Calculations on the (211) surface of K2AgGaH6 (Fm-3m) with r²SCAN+rVV10 yield a surface formation energy of 0.36 J m-2.